Simulation summary

Q: What does mBEEF give for the (110) surface of TiMnIrZn (F-43m) (8.5 Å film) (remark: doubtful: it includes the strain energy of another functional's geometry)?
A: The E_surf is 1.8 J/m2.

Task: estimate the evGW@r2SCAN result for Ga substituting for Al in double perovskite Sr2AlTaO6 (Fm-3m) (1 in 4).
Answer: calculated max. energy gap near E_F 6.205 eV and calculated energy of the lowest unoccupied state relative to the highest occupied state 6.205 eV

Q: What does HSE12 give for the (001) face of γ-PbCsI3 (#62) (8.8-Å-thick slab)?
A: The electron affinity χ is 2.7 eV.

Task: estimate the hybrid DFT (HSE06) result for the (11-20) surface of LiBaAlF6 (P312) (10.3 Å film).
Answer: ionization potential (IP) 9.4 eV

Q: What does DFT-LDA give for Zr2Sb (I4/mmm)?
A: The DOS within ~0.2 eV of E_F is 0.743 states/eV per atom.

Task: estimate the DFT (r2SCAN) result for a vanadium-for-Cr substitution in CrN (#139) (substituted fraction x = 1/16).
Answer: DOS within ~0.4 eV of E_F 0.157 states/eV per atom, degree of spin polarisation around E_F -36.66 %, M_tot per cell 1.324 Bohr magnetons and max. atomic spin moment m_s 2.433 Bohr magnetons

Q: What does DFT (r2SCAN) give for CdHg4Se2Te3 (R3m)?
A: The calculated VBM–CBM gap is 0.0 eV.

Q: What does DFT-LDA give for Te substituting for Se in W3MoS6Se2 (Imm2) (1 in 4) (remark: doubtful: it includes the strain energy of another functional's geometry)?
A: The energy of substitution is 1.0 eV.

Task: estimate the hybrid DFT (HSE06) result for the (100) surface of TaCo5 (Cmmm) (7.1 Å film).
Answer: magnetic moment per atom 1.3 μ_B/atom

Q: What does DFT (PBEsol) give for the (111) face of Cu3Au-type Mn3Sb (6.5-Å-thick slab)?
A: The E_surf is 1.8 J/m2.

Q: What does r2SCAN+SOC give for the (10-10) surface of Pd2Au3CuSn6 (P-3m1) (7.2 Å film)?
A: The DOS within ~0.2 eV of E_F is 0.475 states/eV per atom.

Task: estimate the hybrid DFT (HSE06) result for the (100) surface of BaMgPF (P4/nmm) (8.6 Å film).
Answer: ionization potential (IP) 4.1 eV

Task: estimate the DFT (r2SCAN) result for Mo5W3 (#25).
Answer: lattice parameter along the a axis 3.156 Å, unit-cell parameter b 4.468 Å and c 8.932 Å

Q: What does DFT (r2SCAN) give for AgPdSc (#63)?
A: The atomic volume is 18 Å³ per atom.

Task: estimate the DFT (PBEsol) result for Cu2CoLa6Ba3 (#162).
Answer: atomic volume 36 Å³ per atom

Q: What does DFT (PBEsol) give for the (010) face of GaCu2AgS4 (#31) (12.7-Å-thick slab)?
A: The E_surf is 0.5 J/m2.

Task: estimate the optB86b-vdW result for ScHI2 (#160).
Answer: calculated VBM–CBM gap 2.0 eV

Q: What does hybrid DFT (HSE06) give for Bi substituting for Ge (site 1 of 4) in Ge4Si5C3 (P3m1) (1 in 12)?
A: The energy of substitution is 1.0 eV.

Task: estimate the hybrid DFT (HSE06) result for a Cu-for-Cr substitution (CuCr) in AlCr6P (#200) (substituted fraction x = 1/24).
Answer: energy of substitution 1.0 eV

Q: What does r2SCAN+D4+SOC give for CuK2Rb3As2 (#166)?
A: The atomic volume is 32 Å³ per atom.

Q: What does r2SCAN+rVV10 give for a Pb-for-Mn substitution (PbMn) in full-Heusler AlCo2Mn (x_Pb = 12.5%)?
A: The DOS within ~0.4 eV of E_F is 0.670 states/eV per atom, the degree of spin polarisation around E_F is 14.14 %, the M_tot per cell is 32.11 Bohr magnetons and the max. atomic spin moment m_s is 3.073 Bohr magnetons.

Q: What does GAM give for Al16WMoTa2Ti4 (#6)?
A: The ΔH_f is -0.3 eV atom⁻¹.

Task: estimate the SevenNet-l3i5 (machine-learned potential) result for an I-for-S substitution (I_S) (4-fold site) in V3S4 (#176) (substituted fraction x = 1/16).
Answer: energy of substitution 1.5 eV

Task: estimate the PBEsol+DMFT result for Fe2Sb3 (#167).
Answer: maximum dynamically screened moment of a d shell in the paramagnetic state 0.429 Bohr magnetons, largest instantaneous d-electron local moment 1.746 Bohr magnetons and quasiparticle mass enhancement 1.517